crystal & system & theory & remark & result \\
\hline
one Pd-for-Al substitution 5.3 Å deep in Al3Ta(110) with Al termination & - & rev-vdW-DF2 & this method missed its lab check on pure metals & substitution energy (Pd taken from solid Pd, Al returned to solid Al) -0.30 eV \\
palladium replacing one titanium atom 4.2 Å below the silicon-terminated (021) face of C49-TiSi2 & lattice parameters a < c < b & BEEF-vdW on rescaled rev-vdW-DF2 geometries & the same calculation in rev-vdW-DF2 missed its lab check on pure metals; the real surface would probably be partly covered by its own adatoms & substitution energy (Pd taken from solid Pd, Ti returned to solid Ti) 2.61 eV; segregation energy (from the like site 4.5 Å deep, negative if this site is favored) 0.07 eV \\
substitutional I at a site 2.3 Å below the Ru(10-11) surface & - & r²SCAN+rVV10 on rescaled rev-vdW-DF2 geometries & the same calculation in rev-vdW-DF2 missed its lab check on pure metals & substitution energy (I taken from gaseous HI minus ½ H2, Ru returned to solid Ru) 4.08 eV; segregation energy (from the like site 4.4 Å deep, negative if this site is favored) 0.28 eV \\
Re substituted at the Ta position in non-crystalline TaC & averaged over sites & r2SCAN & not checked against measurements; a learned potential made the glass & substitution energy (against bulk Re and bulk Ta) 1.61 eV \\
Pt substituted at the Cu position in non-crystalline Cu50Zr50 & averaged over sites & PBEsol on r²SCAN geometries & not checked against measurements; a learned potential made the glass & substitution energy (against bulk Pt and bulk Cu) -1.71 eV \\
TaSi2(10-12) slab with one Sc atom substituted at the Ta site 0.8 Å below its Si-terminated surface & - & r²SCAN+rVV10 on rescaled rev-vdW-DF2 geometries & the same calculation in rev-vdW-DF2 missed its lab check on pure metals & substitution energy (Sc taken from solid Sc, Ta returned to solid Ta) -0.26 eV; segregation energy (from the like site 4.2 Å deep, negative if this site is favored) -0.83 eV \\
ferromagnetic Ni(100) slab with one Zn-for-Ni substitution 1.7 Å below the surface & - & r²SCAN+rVV10 on rescaled rev-vdW-DF2 geometries & the same calculation in rev-vdW-DF2 missed its lab check on pure metals & substitution energy (Zn taken from solid Zn, Ni returned to ferromagnetic solid Ni) -0.32 eV; segregation energy (from the like site 5.2 Å deep, negative if this site is favored) 0.09 eV \\
V substituted at the Cu position in non-crystalline Cu50Zr50 & averaged over sites & RPBE on r²SCAN geometries & not checked against measurements; a learned potential made the glass & substitution energy (against bulk V and bulk Cu) 0.84 eV \\
Si/Ti-terminated TiSi(210) with one Si atom 0.7 Å below the surface replaced by H & axes b < c < a, H sits at the side of the vacancy, whose formation is included & BEEF-vdW on rescaled rev-vdW-DF2 geometries & the same calculation in rev-vdW-DF2 missed its lab check on pure metals & substitution energy (H taken from gaseous ½ H2, Si returned to solid Si) 2.16 eV; segregation energy (from the like site 5.0 Å deep, negative if this site is favored) 0.16 eV \\
Sb substituted at the Nb position in non-crystalline Ni60Nb40 & averaged over sites & RPBE on r²SCAN geometries & not checked against measurements; a learned potential made the glass; only 2 sites gave a value & substitution energy (against bulk Sb and bulk Nb) 0.06 eV \\
Al/Ru-terminated RuAl(110) with one Al atom 2.1 Å below the surface replaced by I & - & BEEF-vdW on rescaled rev-vdW-DF2 geometries & the same calculation in rev-vdW-DF2 missed its lab check on pure metals & substitution energy (I taken from gaseous HI minus ½ H2, Al returned to solid Al) 3.41 eV; segregation energy (from the like site 4.2 Å deep, negative if this site is favored) 0.05 eV \\
K substituted at the Ta position in non-crystalline Ta4N & averaged over sites & r2SCAN & not checked against measurements; a learned potential made the glass & substitution energy (against bulk K and bulk Ta) 5.27 eV \\
B substituted at the W position in non-crystalline W50Si20N30 & averaged over sites & RPBE on r²SCAN geometries & not checked against measurements; a learned potential made the glass; the glass settled further at some sites & substitution energy (against bulk B and bulk W) 0.43 eV \\
Ti_Ta defect at a depth of 3.3 Å in N-terminated ε-TaN(10-11) & - & RPBE on rescaled rev-vdW-DF2 geometries & the same calculation in rev-vdW-DF2 missed its lab check on pure metals & substitution energy (Ti taken from solid Ti, Ta returned to solid Ta) -0.70 eV \\
Ag in place of one Ti atom 4.5 Å below the Ti(0001) surface & - & RPBE on rescaled rev-vdW-DF2 geometries & the same calculation in rev-vdW-DF2 missed its lab check on pure metals; magnetic, but relaxed without spin & substitution energy (Ag taken from solid Ag, Ti returned to solid Ti) 0.23 eV \\
H_Rh in RhAl(110) (Al/Rh-terminated, site depth 0.2 Å) & H off-centre in the vacancy, vacancy formation energy included & BEEF-vdW on rescaled rev-vdW-DF2 geometries & the same calculation in rev-vdW-DF2 missed its lab check on pure metals & substitution energy (H taken from gaseous ½ H2, Rh returned to solid Rh) 1.54 eV; segregation energy (from the like site 4.3 Å deep, negative if this site is favored) -1.47 eV \\
Pt on Mo's site in amorphous Mo2C & mean over sites & PBEsol on r²SCAN geometries & not checked against measurements; a learned potential made the glass & substitution energy (against bulk Pt and bulk Mo) 0.26 eV \\
Bi substituted at the Ta position in non-crystalline Ru37Ta37N26 & averaged over sites & RPBE on r²SCAN geometries & not checked against measurements; a learned potential made the glass; only 2 sites gave a value & substitution energy (against bulk Bi and bulk Ta) 3.15 eV \\
Ga in place of one Si atom 3.8 Å below the Co/Si-terminated CoSi2(110) surface & - & r²SCAN+rVV10 on rescaled rev-vdW-DF2 geometries & the same calculation in rev-vdW-DF2 missed its lab check on pure metals & substitution energy (Ga taken from gaseous GaH3 minus 3/2 H2, Si returned to solid Si) -0.88 eV \\
Pt substituted at the Ti position in non-crystalline TiB2 & averaged over sites & r2SCAN & not checked against measurements; a learned potential made the glass & substitution energy (against bulk Pt and bulk Ti) 1.66 eV \\
single substitutional Nb impurity in the surface plane of W(100) & - & r²SCAN+rVV10 on rescaled rev-vdW-DF2 geometries & the same calculation in rev-vdW-DF2 missed its lab check on pure metals & substitution energy (Nb taken from solid Nb, W returned to solid W) -1.00 eV; segregation energy (from the like site 4.6 Å deep, negative if this site is favored) -0.81 eV \\
Sb in place of one Mo atom 1.4 Å below the Mo(100) surface & - & BEEF-vdW on rescaled rev-vdW-DF2 geometries & the same calculation in rev-vdW-DF2 missed its lab check on pure metals & substitution energy (Sb taken from gaseous SbH3 minus 3/2 H2, Mo returned to solid Mo) -0.67 eV; segregation energy (from the like site 4.6 Å deep, negative if this site is favored) -0.45 eV \\
Ir_Si defect in the first atomic layer of Si-terminated t-MoSi2(112) & relaxed Ir position: off-site & rev-vdW-DF2 & this method missed its lab check on pure metals; a whole plane shifted sideways, so it may depend on the slab's size & substitution energy (Ir taken from solid Ir, Si returned to solid Si) 1.22 eV; segregation energy (from the like site 4.4 Å deep, negative if this site is favored) -1.41 eV \\
P substituted at the W position in non-crystalline W36Si14N50 & averaged over sites & PBEsol on r²SCAN geometries & not checked against measurements; a learned potential made the glass; the glass settled further at some sites & substitution energy (against bulk P and bulk W) 0.57 eV \\